{"compound": "corundum (Al2O3)", "system": "Pt_Al center, net charge -3, off-centre Pt in the optimised geometry", "method": "DFT-HSE06", "distance from Pt to O (the 4th nearest O among the neighbors of Pt and of its starting site) [Å]": 2.68, "stretching force constant between Pt and O (the 4th nearest O among the neighbors of Pt and of its starting site) [eV/Å²]": 3.3, "distance from Pt to O (the 5th nearest O among the neighbors of Pt and of its starting site) [Å]": 2.92, "stretching force constant between Pt and O (the 5th nearest O among the neighbors of Pt and of its starting site) [eV/Å²]": 1.3, "distance from Pt to O (the 6th nearest O among the neighbors of Pt and of its starting site) [Å]": 2.94, "stretching force constant between Pt and O (the 6th nearest O among the neighbors of Pt and of its starting site) [eV/Å²]": 1.0}
{"compound": "the reaction Si3H8* + I* → SiH3SiH2SiH2* + HI* on Si-terminated tetragonal MoSi2(112) precovered with 5.6 I per nm²", "system": "1.24 nm² cell", "method": "rev-vdW-DF2", "remark": "this method missed its lab check on clean surfaces' barriers; the surface itself rearranges; the layer rearranges into a higher form than its reference, and a lower one may exist; the barrier may be far too high, as the path may not begin at the reactant's lowest pose; the search may have missed a lower arrangement of the layer", "activation barrier from the separately adsorbed reactants [eV]": 1.37, "reverse activation barrier from the separately adsorbed products [eV]": 0.83}
{"compound": "HfZrO4", "space_group": "Pc", "system": "Al on Zr's site next to a vacancy of O, polar orthorhombic phase, Hf and Zr in alternate (001) planes, charge 0, spin 1/2, on the O site with 2 Hf and 2 Zr at a mean 2.19 Å, about C1 symmetry, nucleus: O with 2 Hf at 2.14 to 2.23 Å and 2 Zr at 2.16 to 2.24 Å, 2.24 Å from the atom with the most spin", "method": "r²SCAN on HSE06 geometries", "remark": "in a test radical the isotropic part was over 25% off the all-electron value", "isotropic ¹⁷O hyperfine coupling a [MHz]": -11.6, "axial ¹⁷O hyperfine coupling b (A∥ = a + 2b) [MHz]": -3.78}
{"compound": "amorphous multicomponent oxide with In, Ga and Zn cations in a mole ratio of 3:2:1", "system": "O atom (bonded to 3 In and 1 Zn at 1.96 to 2.25 Å), quenched sample no. 6, free of defects", "method": "HSE06 on r²SCAN geometries", "remark": "such values missed their lab check; a learned potential made the glass", "quadrupole coupling C_Q of ¹⁷O [MHz]": 2.73}